Simulation summary

amorphous ternary oxide containing indium and zinc in a mole ratio of 1 to 3, 15 O atoms (those within 4 Å of the defect) at an O vacancy holding one H (charge +1; as H on metal; the missing O was bonded to 3 In and 1 Zn; nearest metals In at 2.0 Å, In at 2.3 Å, Zn at 2.6 Å, In at 2.7 Å and In at 3.6 Å)
functional: r2SCAN
remark: not checked against measurements; a learned potential made the glass; without the cell's charged background, about 0.2 eV higher per unit of positive charge
mean initial-state ΔEB(O 1s) relative to the same atoms with no defect: 0.11 eV

Cu(hfac)(vtms) adsorbed on Al/Cu-terminated η2-CuAl(001) (axes b < c < a), hfac: hexafluoroacetylacetonate, vtms: vinyltrimethylsilane, SiC5H12
functional: r²SCAN+rVV10//rev-vdW-DF2
remark: the same calculation in rev-vdW-DF2 missed its lab check
adsorption energy (negative values indicate binding): -3.98 eV
energy of formation with respect to Cu(s), CH4(g), SiH4(g), H2O(g), HF(g) and H2(g): 10.05 eV

N vacancy near the interface of a Si3N4 layer on the polar faces of Al0.25Ga0.75N, interface 1, a-Si3N4 on the metal face of Al0.25Ga0.75N(0001), 5.0 Å into the Si3N4, site coordinated by 3 Si
functional: HSE06
remark: one site in one model
M_tot (spin) for charge state -1: 0.00 μB
minimum silicon–silicon separation across the vacancy in the -1 charge state: 2.41 Å

α-cristobalite SiO2(101) with 4.9 single silanols per nm², O atom (in a molecule with no bond to the surface; bonded to C and Pd; one of 4 alike) of intact adsorbed Pd(acac)2, coverage 0.61 per nm²
functional: r²SCAN on r²SCAN+rVV10 geometries
atoms-in-molecules (AIM) charge on O in the ground state: -1.10 e
Q_Bader of O (final state, incl. core-hole charge): -0.69 e
extra electrons in the adsorbate's Bader volumes with the core hole relative to the ground state (overestimate of charge transfer): 0.07
initial-state ΔBE(O 1s) range across like atoms (max − min): 0.13 eV

0.25 ML O(fcc)/Ir(111)-(2×2), C atom (bonded to 2 C and 2 Co) of intact adsorbed dicobalt hexacarbonyl tert-butylacetylene, surface coverage 0.98 nm⁻²
functional: r²SCAN on r²SCAN+rVV10 geometries
remark: at best metastable, as a reacted form is lower
atoms-in-molecules (AIM) charge on C in the ground state: -0.14 e

F on O's site in amorphous In-Ga-Zn oxide (In:Ga:Zn = 3:1:1), at an O site originally bonded to Zn at 2.07 Å, In at 2.12 Å, In at 2.16 Å, In at 2.22 Å
functional: r2SCAN
remark: a learned potential made the glass; not checked against measurements; one site in one model
Fermi level, counted upwards from the conduction band minimum, at which the ion takes two electrons and parts into a neutral O vacancy and a distant ion (charge +1): 0.82 eV

acetic acid adsorbed on bare tetragonal SrTiO3(001), SrO-ended, intact molecule, surface coverage 0.83 nm^-2
functional: rev-vdW-DF2//r²SCAN+rVV10
remark: the real surface's reconstruction is left out; at best metastable, as a reacted form is lower in r2SCAN+rVV10
E_ads (negative for stable adsorption): -1.67 eV

reaction Ru(MeCp)2* → Ru(cyclo[C(CH2)CHCHCHCH])(MeCp)* + H* on Ru(0001) precovered with 7.5 CO per nm², slab cell with a surface area of 1.59 nm²
functional: rev-vdW-DF2
remark: this method missed its lab check on clean surfaces' barriers; any barrier to entering the layer is left out
transition-state energy referenced to the vapor-phase reactant: -1.40 eV

5-atom Nb cluster on bare β-Mo2N(001), not reacted with the substrate
functional: RPBE
remark: the same calculation in r2SCAN+rVV10 missed its lab check
ΔE(upright or heaped − flat-lying): -0.33 eV

short-circuited W(110)/Pca2_1-ZrO2(001)/W(110) heterostructure, 8 cation planes thick, bcc W strained to fit the film, abrupt single-domain model, polarization counted from cubic fluorite, with 1/2 O added for each outermost cation at its top interface, polarized away from the top interface
functional: r²SCAN+rVV10
remark: not checked against measurements
zero-field out-of-plane polarisation of the structure at the film centre, referenced to the cubic fluorite phase: 58.2 μC/cm²
electric displacement field at the center of the film: 59.2 μC/cm²
out-of-plane strain εzz in the middle of the film (vs. bulk at the same in-plane lattice constants): -0.3 %
mean out-of-plane polar shift between the cation and anion sublattices in the bulk: 0.29 Å

4H-silicon carbide (space group P63mc, no. 186), C_i–Sc_Si complex, 4H polytype, charge -1, on the Si site with 4 C at 1.88 to 1.89 Å and the C site with 4 Si at 1.89 Å, atom: C with 1 C at 1.35 Å, 1 Si at 1.72 Å and 1 Sc at 2.10 Å, part of the defect
functional: PBEsol ΔSCF on r²SCAN geometries
remark: such values missed their lab check; less sure, as charge may have moved towards the hole
C 1s binding energy minus its site-averaged value in the defect-free lattice: -0.45 eV

amorphous In-Ga-Zn oxide (In:Ga:Zn = 2:3:1), Ga atom (bonded to 4 O; 3.93 Å from the defect) at an O vacancy (charge 0; the missing O was bonded to 2 Ga and 1 Zn; nearest metals Ga at 0.9 Å, Ga at 2.0 Å, Zn at 2.2 Å, Zn at 2.9 Å and Ga at 3.2 Å)
functional: LAK on r²SCAN geometries
remark: such values missed their lab check; a learned potential made the glass; includes a lasting rearrangement of the glass
gallium-71 quadrupolar coupling C_Q: 13.2 MHz

Ni_Ti defect 3.1 Å beneath the Si/Ti-terminated (210) surface of TiSi, axes b < c < a
functional: RPBE on rescaled rev-vdW-DF2 geometries
remark: the same calculation in rev-vdW-DF2 missed its lab check on pure metals
substitution energy E_sub (Ni from FM bulk Ni, Ti to bulk Ti): 2.00 eV
solute segregation energy (zero at the corresponding site 5.1 Å deep, negative where this site is more stable): -0.05 eV

HZO (space group Pc, no. 7), Y_Zr–F_O complex, atomically ordered alloy, global-minimum geometry for each charge state q
functional: DD-r²SCAN
remark: not checked against measurements
trap level Et − Ev (0/2-): 5.89 eV
pressure dependence of the (0/-2) level above EV, d(ET − EV)/dP: 13 meV/GPa
pressure coefficient of EC − ε(0/-2): 0 meV/GPa

interstitial Si near the interface of SiO2 on Si(001) (model 3), 5.4 Å into the Si from interface 1, bonded to 4 Si at charge +2, bonded to 4 Si at charge -1
functional: HSE06
remark: one site in one model; a metastable level; the defect moves or rebonds away from this site; its depth differs with its charge; this method missed its lab check
+1/0 CTL with respect to the VBM of Si: 0.47 eV
E_CBM(Si) − ε(+1/0): 0.66 eV
+1/0 trap level above the valence band edge of amorphous SiO2: 3.88 eV
Ec − E(+1/0), amorphous SiO2: 3.59 eV

hydroxylated hexagonal La2O3(0001) at a coverage of 10.0 OH per nm², band of the O-H stretch of weakly hydrogen-bonded OH bonded to two La (one mode per cell) at the reacting site before the step O-H* + HfCl4 → O-HfCl3* + HCl, 1.2 nm² per periodic cell
functional: r²SCAN+rVV10
remark: such values missed their lab check in r2SCAN+rVV10; one of several forms of this termination; rough for a hydrogen-bonded group
Morse estimate of the anharmonic vibrational wave number: 3608 cm-1

InGaAs2, recoiling In atom, CuAu-ordered zinc blende structure, bonded to 4 As, 144-atom cell at 0 K, kicked about 3° off [100], 56° from pointing at a bonded neighbour, on a line that passes 1.9 Å from the As atom 4.5 Å ahead, one trajectory after a recoil of 18.8 eV
functional: HSE06 on r²SCAN geometries
remark: not checked against measurements
stored defect energy after relaxation: 5.50 eV

amorphous In-Ga-Zn-O (In:Ga:Zn = 3:2:1), O atom (bonded to 2 In, 1 Ga and 1 Zn; 2.72 Å from the defect) at an O vacancy (charge 0; the missing O was bonded to 3 In and 1 Zn; nearest metals In at 1.9 Å, Zn at 1.9 Å, In at 2.1 Å, In at 3.2 Å and Zn at 3.5 Å)
functional: LAK on r²SCAN geometries
remark: such values missed their lab check; a learned potential made the glass; it may ionize in a larger cell
C_Q (e²qQ/h) of ¹⁷O: 3.54 MHz

YPt2Si2 (space group I4/mmm, no. 139)
functional: PBEsol
remark: not checked against measurements; the lattice has imaginary phonons at 295 K in one or more functionals
SF, summed over both spins: 27.7 Å⁻²
vF (Fermi-surface average): 5.74 ×10⁵ m/s
DOS at EF: 0.564 states/(eV atom)

wurtzite AlN with Y on 33.3% of the cation sites, (0001) film at -1% biaxial strain, one quasi-random Al32Y16N48 cell, lowest unconstrained path found for polarization reversal in 48 formula units
functional: PBEsol
remark: not checked against measurements
ΔEsw (switching barrier): 28.0 meV per formula unit

bixbyite In2O3 (space group Ia-3), vacancy of In next to a vacancy of O, on the In site with 6 O neighbours at a mean 2.19 Å, net spin 1 μB at charge 0 and 0 μB at charge -1
functional: HISS
remark: one charge is never the lowest (negative U); this method missed its lab check
trap level Et − Ev (0/-): 1.94 eV
trap depth Ec − Et (0/-): 1.61 eV

reaction Pt(CH3)2(CO)2* → Pt(CH3)(CO)2* + CH3* on Si-terminated PtSi(011) (axes b < a < c) precovered with 15.8 Si per nm², slab cell with a surface area of 1.58 nm²
functional: harmonic transition-state theory on rev-vdW-DF2
remark: this method missed its lab check on clean surfaces' barriers; the barrier may be too high, as the path starts above the reactants' lowest state; the surface itself rearranges; the search may have missed a lower arrangement of the layer; may be too fast, as any rise to the separated fragments isn't counted
log10 of the reactive sticking probability at 300 °C: -2.1

LiF(100), ligand transfer F* + SnCl4 → Cl* + SnFCl3, which hands Cl to a top Li atom (originally bonded to 5 F), 1.18 nm² slab cell
functional: r²SCAN+rVV10
remark: this method missed its lab check on barriers; no saddle was found
intrinsic barrier from the adsorbed state: 1.18 eV
overall activation energy with desorption included, taken as the largest climb from any state to a later one: 1.18 eV

Si0.5Ge0.5(100)-(2×1) surface, each dimer atom capped by one Cl, etch step Cl2(g) → Cl (held as an anion, near the surface but with no covalent bond to it) + Cl (on the site's own Ge and its neighbour Si), with the surface's Ge-Si (the named bond) parted (the first reaction of Cl2 near the Ge-Si dimer bond of (*Si)2(*SiCl)GeCl), near the site: one Si atom starts bonded to Cl at 2.04, Ge at 2.38, Ge at 2.39, Ge at 2.46 Å, 1.22 nm² cell
functional: HSE06-D3(BJ)//r²SCAN+rVV10 with a ωB97M-V cluster correction
remark: not checked against measurements; one random arrangement of the alloy
adsorption energy before reaction (negative if bound): -0.18 eV
reaction energy with the separated reactants as the zero of energy: 0.23 eV